formula  method  remark  result
tin monoxide (001)/indium sulfide (001) heterojunction  r2SCAN+rVV10 with HSE06 band edges  -  valence band discontinuity ΔE_v (positive if higher in SnO) 1.49 eV; conduction band discontinuity ΔE_c (positive if higher in SnO) -0.20 eV
gold (001) bonded to dimolybdenum carbide (110)  r2SCAN+rVV10  -  ideal work of separation 3.29 J/m^2; work of adhesion (capped at twice the metal surface energy) 2.79 J/m^2; contact angle 0 deg; interface spacing 1.77 angstrom
interface between crystalline Hf3Sc and alumina  DFT-r2SCAN  a learned potential made the glass  Φ_m of the separated electrode 4.109 eV; work of adhesion W_ad for rigid separation 4.039 J/m^2
Au(001) on HfO2(110) (polar orthorhombic hafnia structure)  r2SCAN+rVV10  this method failed a lab check: a work of adhesion's change between two substrates  ideal work of separation 1.14 J/m^2; work of adhesion (capped at twice the metal surface energy) 1.14 J/m^2; contact angle 101 deg
tetragonal molybdenum dioxide (101)/zinc selenide (110)  r2SCAN+rVV10  -  shortest nearest-neighbor distance across the interface 1.91 angstrom; interface dipole -0.79 eV
aluminum phosphide (110)/cubic cadmium selenide (110) heterojunction  r2SCAN+rVV10 with HSE06 band edges  -  valence band discontinuity ΔE_v (positive if higher in AlP) 0.10 eV; conduction band discontinuity ΔE_c (positive if higher in AlP) 0.97 eV
Ag(In) alloy at 750 K  DFT-r2SCAN  -  grain boundary segregation free energy -0.105 eV; ΔE_seg (deepest site) -0.209 eV; volume increase per atom of solute in solid solution 4.153 Å3
dicalcium stannide (001)/magnesium sulfide (100)  r2SCAN+rVV10  -  ideal work of separation 0.58 J/m^2; shortest nearest-neighbor distance across the interface 2.86 angstrom; interface dipole -0.25 eV
interface between crystalline Ti3TaC4 and zirconia  DFT-r2SCAN  a learned potential made the glass; this method failed its lab check  effective work function 4.279 eV
gallium nitride (000-1)–LaCu2 interface  r2SCAN with HSE06 band edges  this method failed its lab check  Schottky barrier height for electrons 0.72 eV; Schottky barrier height for holes 2.44 eV
pentaniobium trisilicide (110)/PtSb (10-10)  r2SCAN+rVV10  -  ideal work of separation 2.90 J/m^2; shortest nearest-neighbor distance across the interface 2.34 angstrom; work function of Nb5Si3 minus that of PtSb -0.55 eV
FeNi3 (100)/manganese sulfide (100)  r2SCAN+rVV10  this method failed a lab check: work of separation  ideal work of separation 2.09 J/m^2